Computed values

H⁺ bound to O at the 180° (010) domain wall in orthorhombic Pca2_1 Hf0.5Zr0.5O2, for a defect in the +1 charge state on the 4-fold oxygen site at (0.25, 0.25, 0.25) of the nonpolar parent cell, one per 53 Å² of wall, cation layers alternating along c, tetragonal distortion inverted, polar layers in registry, Pbca-like wall advancing as O moves through the cation plane by r2SCAN on r2SCAN+rVV10 geometries (remark: not checked against measurements) => activation energy for motion of an equal area of pristine domain wall 0.774 eV
a vacancy of O at the 180° domain wall on (100) in polar orthorhombic (Pca21) HfO2, with the tetragonal pattern kept and the polar layers in register, charge 0, defect at (0.25, 0.25, 0.25) of the non-polar parent's cell, 4-fold O site, one defect per 51 Å² of wall, wall moving with oxygen staying in its cation tetrahedron by r2SCAN on r2SCAN+rVV10 geometries (remark: not checked against measurements; depends on the cell's width) => activation energy for motion of an equal area of pristine domain wall 0.321 eV
wz-AlN with V_N at the 180° DW on (10-10), zigzag wall with the IDB* structure, biaxial strain ⊥ c = +2%, q = +1, wall area 93 Å²/defect, wall planarity enforced during motion by LDA on r2SCAN+rVV10 geometries (remark: not checked against measurements) => activation energy for motion of an equal area of pristine domain wall 2.367 eV
Fe-for-Ti substitution at the (100) 180° domain wall of tetragonal PbTiO3, epitaxially strained to SrTiO3 (a and b fixed), charge state q = -1, defect at fractional coordinates (0.5, 0.5, 0.5) of the non-polar parent cell, one defect per 65 Å² of wall, planar wall motion by r2SCAN+rVV10 (remark: not checked against measurements) => activation energy for motion of an equal area of pristine domain wall 0.317 eV
Ta in place of Ga at the 180° domain wall on (10-10) in wurtzite GaN, the zigzag inversion boundary IDB*, charge +2, one defect per 99 Å² of wall, wall moving held flat by PBEsol on r2SCAN+rVV10 geometries (remark: not checked against measurements) => activation energy for motion of an equal area of pristine domain wall 3.305 eV
Ta-for-Ti substitution at the (100) 180° domain wall of tetragonal BaTiO3, epitaxially strained to SrTiO3 (a and b fixed), charge state q = +1, defect at fractional coordinates (0.5, 0.5, 0.5) of the non-polar parent cell, one defect per 65 Å² of wall, planar wall motion by LDA on r2SCAN+rVV10 geometries (remark: not checked against measurements; may not be converged with the cell's length) => activation energy for motion of an equal area of pristine domain wall 0.350 eV
a proton bound to N at the 180° domain wall on (10-10) in wurtzite AlN, the zigzag inversion boundary IDB*, charge +1, one defect per 93 Å² of wall, wall moving held flat by PBEsol on r2SCAN+rVV10 geometries (remark: not checked against measurements) => activation energy for motion of an equal area of pristine domain wall 2.868 eV
vacancy on the O sublattice at the 180° ferroelectric domain wall on (010) in polar orthorhombic (Pca2₁) Hf0.5Zr0.5O2, no sign change of the tetragonal order parameter at the wall, polar sheets in register, layer-by-layer cation order along c, charge +2 defect at (x, y, z) = (0.25, 0.25, 0.25) of the nonpolar parent cell, 4-fold O site, one every 53 Å² of wall, O remains in its metal tetrahedron during wall migration by HSE06 on r2SCAN+rVV10 geometries (remark: not checked against measurements) => activation energy for motion of an equal area of pristine domain wall 0.145 eV
Y substituting for Zr paired with an O vacancy at the 180° domain wall on (010) in polar orthorhombic (Pca2₁) ZrO2, wall without tetragonal-mode reversal or polar-layer shift, moving with O kept inside its metal tetrahedron, one q = +1 complex per 54 Å² of wall, located at (0, 0, 0) and (0.25, -0.25, -0.25) in the non-polar parent cell, 3-fold O site by LDA on r2SCAN+rVV10 geometries (remark: not checked against measurements) => activation energy for motion of an equal area of pristine domain wall 0.174 eV
La-for-Zn substitution at the (21-30) 180° domain wall of wurtzite-structure ZnO, IDB*-type boundary kinked every 2½ cells, advancing by displacement of its kinks, defect in the +1 charge state, 89 Å² of wall per defect by PBEsol on r2SCAN+rVV10 geometries (remark: not checked against measurements) => activation energy for motion of an equal area of pristine domain wall 0.482 eV
Al-for-Zn substitution at the (21-30) 180° domain wall of wurtzite-structure ZnO, IDB*-type boundary kinked every 2½ cells, advancing by displacement of its kinks, defect in the +1 charge state, 89 Å² of wall per defect by r2SCAN on r2SCAN+rVV10 geometries (remark: not checked against measurements) => activation energy for motion of an equal area of pristine domain wall 0.486 eV
Ta-for-Al substitution at the (10-10) 180° domain wall of wurtzite-structure AlN, IDB*-type inversion domain wall (zigzag), defect in the +2 charge state, areal defect density 1/93 Å⁻², flat-wall migration by r2SCAN on r2SCAN+rVV10 geometries (remark: not checked against measurements) => activation energy for motion of an equal area of pristine domain wall 3.110 eV
Al_Hf defect at the head-to-tail 90° (011) domain wall in Pca21 Hf0.5Zr0.5O2, a twin that exchanges b and c, by the operation (a,c,b), cations ordered in planes that alternate along a, charge -1, defect at (0, 0, 0) of the non-polar parent's cell, one defect per 75 Å² of wall, wall moving with oxygen staying in its cation tetrahedron by HSE06 on r2SCAN+rVV10 geometries (remark: not checked against measurements) => activation energy for motion of an equal area of pristine domain wall 0.041 eV
Ta_Hf at the 180° domain wall on (010) in polar orthorhombic Hf0.5Zr0.5O2 (space group Pca2_1), tetragonal distortion in antiphase across a Pbca-like boundary, polar layers not offset, cation planes alternating along the c axis, net charge +1, defect at nonpolar parent coordinates (0, 0, 0), 53 Å² of boundary per defect, boundary motion with O traversing the cation plane by r2SCAN+rVV10 (remark: not checked against measurements) => activation energy for motion of an equal area of pristine domain wall 0.743 eV
Al substituting for Ti at the head-to-tail 90° (101) domain wall in tetragonal PbTiO3, charge state -1, defect at fractional coordinates (0.5, 0.5, 0.5) of the nonpolar parent cell, one defect per 89 Å² of domain wall by r2SCAN+rVV10 (remark: not checked against measurements; a lower bound) => activation energy for motion of an equal area of pristine domain wall 0.043 eV
Y substituting for Hf paired with an O vacancy at the 180° domain wall on (010) in polar orthorhombic (Pca2₁) HfO2, sign change of the tetragonal order parameter at a locally Pbca wall, polar sheets in register, charge +1 defect at (x, y, z) = (0, 0, 0) and (-0.25, -0.25, 0.25) of the nonpolar parent cell, 3-fold O site, one such defect every 53 Å² of wall, O crosses the metal plane during wall migration by HSE06 on r2SCAN+rVV10 geometries (remark: not checked against measurements) => activation energy for motion of an equal area of pristine domain wall 0.930 eV
W_Hf at the 180° domain wall on (010) in polar orthorhombic Hf0.5Zr0.5O2 (space group Pca2_1), tetragonal pattern preserved, polar layers aligned, layered cation ordering alternating along c, charge state +2, defect at (0, 0, 0) in the nonpolar parent cell, one defect per 53 Å² of wall area, wall motion with O remaining inside its cation tetrahedron by PBEsol on r2SCAN+rVV10 geometries (remark: not checked against measurements) => activation energy for motion of an equal area of pristine domain wall 0.127 eV
Sc_Ga–V_N pair at the 180° domain wall lying in the (21-30) plane of wurtzite GaN, kinked IDB*, kink spacing 2½ cells, migrating by kink motion, charge state +1, defect at fractional coordinates (0.333, 0.667, 0) and (-0.333, 0.333, 0) of the nonpolar parent cell, one defect per 87 Å² of wall by r2SCAN on r2SCAN+rVV10 geometries (remark: not checked against measurements) => activation energy for motion of an equal area of pristine domain wall 1.135 eV
Sn-on-Nb substitutional defect at the 180° ferroelectric domain wall parallel to (11-20) in R3c LiNbO3, wall of Y type, charge -1, defect at (0.5, 0.5, 0.5) in the non-polar parent phase's rhombohedral cell, coverage of one defect per 82 Å² of wall by PBEsol on r2SCAN+rVV10 geometries (remark: not checked against measurements) => activation energy for motion of an equal area of pristine domain wall 0.172 eV
Y substituting for Hf paired with an O vacancy at the 180° domain wall on (010) in polar orthorhombic (Pca2₁) Hf0.5Zr0.5O2, Pbca-like wall with tetragonal mode reversed and polar layers in registry, layered cation order along c, q = +1, defect pair at (0, 0, 0) and (0.25, -0.25, 0.25) in the nonpolar parent cell, 3-fold coordinated O site, one pair per 53 Å² of wall, wall motion with O passing through the cation plane by PBEsol on r2SCAN+rVV10 geometries (remark: not checked against measurements) => activation energy for motion of an equal area of pristine domain wall 0.729 eV
N-for-O substitution at the (100) 180° domain wall of tetragonal PbTiO3, epitaxially strained to SrTiO3 (a and b fixed), charge state q = -1, defect at fractional coordinates (0.5, 0, 0.5) of the non-polar parent cell, one defect per 65 Å² of wall, planar wall motion by HSE06 on r2SCAN+rVV10 geometries (remark: not checked against measurements; may not be converged with the cell's length) => activation energy for motion of an equal area of pristine domain wall 0.402 eV
Sr in place of Hf at the 180° domain wall on (100) in polar orthorhombic (Pca21) HfO2, with the tetragonal pattern reversed and the polar layers in register, charge -2, defect at (0, 0, 0) of the non-polar parent's cell, one defect per 51 Å² of wall, wall moving with oxygen crossing the cation plane by LDA on r2SCAN+rVV10 geometries (remark: not checked against measurements) => activation energy for motion of an equal area of pristine domain wall 0.124 eV
F in place of O at the 180° domain wall on (010) in polar orthorhombic (Pca21) HfO2, with the tetragonal pattern reversed and the polar layers in register, which is locally Pbca, charge +1, defect at (0.25, 0.75, 0.25) of the non-polar parent's cell, 3-fold O site, one defect per 53 Å² of wall, wall moving with oxygen crossing the cation plane by PBEsol on r2SCAN+rVV10 geometries (remark: not checked against measurements) => activation energy for motion of an equal area of pristine domain wall 0.806 eV
lead vacancy located in the (100) 180° domain wall of tetragonal PbTiO3, epitaxially strained to SrTiO3 (a and b fixed), charge state q = -2, defect at fractional coordinates (0, 0, 0) of the non-polar parent cell, one defect per 65 Å² of wall, planar wall motion by HSE06 on r2SCAN+rVV10 geometries (remark: not checked against measurements; may not be converged with the cell's length) => activation energy for motion of an equal area of pristine domain wall 0.402 eV